Simulation summary

We ran r2SCAN on Ru<sub>2</sub>BaO<sub>8</sub> (No. 70) and found that its volumetric mass density is 4.47 g/cm3, its E<sub>hull</sub> (compound itself excluded from the hull) is 52 meV per atom and its cohesive energy E<sub>c</sub> is 4.71 eV atom⁻¹.
When Au<sub>3</sub>CuO<sub>6</sub> (No. 1) is calculated with r2SCAN, the volumetric mass density is 10.02 g/cm3, the E<sub>hull</sub> (compound itself excluded from the hull) is 37 meV per atom and the cohesive energy E<sub>c</sub> is 3.35 eV atom⁻¹.
We ran r2SCAN on Ti<sub>4</sub>N<sub>3</sub> (No. 12) and found that its volumetric mass density is 5.12 g/cm3, its E<sub>hull</sub> (compound itself excluded from the hull) is -1 meV per atom and its electronic density of states at the Fermi level N(E<sub>F</sub>) is 0.48 per eV per atom.
We ran r2SCAN on Ba4SrRh2Pd2Ge4H5F (Imm2) and found that its volumetric mass density is 5.89 g/cm3, its E<sub>hull</sub> (compound itself excluded from the hull) is 41 meV per atom, its cohesive energy E<sub>c</sub> is 3.98 eV atom⁻¹ and its electronic density of states at the Fermi level N(E<sub>F</sub>) is 0.33 per eV per atom.
We ran r2SCAN on TeI<sub>2</sub> (No. 58) and found that its volumetric mass density is 5.00 g/cm3, its E<sub>hull</sub> (compound itself excluded from the hull) is 74 meV per atom and its cohesive energy E<sub>c</sub> is 1.64 eV atom⁻¹.
When SnS (No. 5) is calculated with r²SCAN+rVV10, the volumetric mass density is 5.03 g/cm3 and the cohesive energy E<sub>c</sub> is 3.78 eV atom⁻¹. In the lab, SnS (Pnma) shows a density of 5.08 g/cm³ (288 to 298 K) and a cohesive energy of 682 kJ/mol (heats of formation).
We ran r2SCAN on TmBiO3 (R-3) and found that its volumetric mass density is 9.47 g/cm3 and its E<sub>hull</sub> (compound itself excluded from the hull) is 67 meV per atom.
We ran r2SCAN on Fe<sub>4</sub>Ba<sub>2</sub>OS<sub>5</sub> (No. 4) and found that its volumetric mass density is 4.19 g/cm3 and its E<sub>hull</sub> (compound itself excluded from the hull) is 41 meV per atom.